DFT results

DD-RSH-CAM gives Ir_In in bixbyite In2O3 (on the 8a site with 6 O neighbours at a mean 2.18 Å) (remark: the carriers may be the host's own; a charge may not be stable; a further charge may be stable) a highest stable charge state of 4 e.
HSE06 predicts that As_O in cubic Dy2O3 (remark: a further charge may be stable; not checked against measurements) has a highest stable charge state of 5 e and a lowest stable net charge of -1 e.
HSE06 predicts that O adsorbed on free-standing single-layer BiOCl (remark: a further charge may be stable) has a most positive stable charge state of 2 e and a lower end of the range of stable charges of -2 e.
r2SCAN with HSE06 band edges predicts that Ru_i in zinc-blende SiC (remark: a lower state may be missing; a further charge may be stable) has a highest stable charge state of 2 e and a lowest stable net charge of 0.00 e.
DD-RSH-CAM gives Nb_Ti in tetragonal perovskite BaTiO3 (remark: the perfect host is probably unstable at 0 K; a further charge may be stable; this method missed its lab check) a highest stable charge state of 1 e and a lowest stable net charge of 0.00 e.
HSE06 gives Ce_W in 2H-WS2 (remark: a lower state may be missing; not checked against measurements) a highest stable charge state of 0.00 e.
HSE06 predicts that Na_As in monoclinic As2Se3 (on the 4e site with 3 Se neighbours at a mean 2.42 Å) (remark: a further charge may be stable) has a highest stable charge state of 2 e and a lowest stable net charge of -2 e.
r2SCAN with HSE06 band edges gives Cl_O in sinoite (Si2ON2) (remark: the carriers may be the host's own; a further charge may be stable; this method missed its lab check) a highest stable charge state of 1 e and a lowest stable net charge of -1 e.
DD-RSH-CAM predicts that C_O in tausonite (SrTiO3) (remark: a further charge may be stable) has a highest stable charge state of 4 e and a lowest stable net charge of -2 e.
DD-RSH-CAM gives Sb_Zr in zircon-type ZrSiO4 (remark: this method missed its lab check) a highest stable charge state of 1 e and a lowest stable net charge of -1 e.
DD-RSH-CAM gives Ca_Ge in diamond-cubic Ge (Fd-3m) (remark: a further charge may be stable; this method missed its lab check) a highest stable charge state of 0.00 e and a lowest stable net charge of -2 e.
DD-RSH-CAM gives Br_O in orthorhombic ordered Hf0.5Zr0.5O2 (Cmmm) (on the 4g site with 1 Hf + 2 Zr neighbours at a mean 2.10 Å) (remark: a lower state may be missing; a further charge may be stable; this method missed its lab check) a highest stable charge state of 1 e and a lowest stable net charge of -1 e.
DD-RSH-CAM gives K_i in h-BN (P6_3/mmc) (remark: a lower state may be missing; a further charge may be stable; this method missed its lab check) a highest stable charge state of 1 e and a lowest stable net charge of 0.00 e.
HSE06 gives interstitial C in HfO2 (Pca21) (remark: a lower state may be missing; this method missed its lab check) a highest stable charge state of 4 e and a lowest stable net charge of -2 e.
r2SCAN with HSE06 band edges gives Si_Cd in zinc-blende CdS (F-43m) (remark: a further charge may be stable) a highest stable charge state of 2 e and a lowest stable net charge of 1 e.
r2SCAN with HSE06 band edges predicts that interstitial Cl in Ta3N5 (Cmcm) (remark: a lower state may be missing) has a highest stable charge state of 1 e and a lowest stable net charge of -1 e.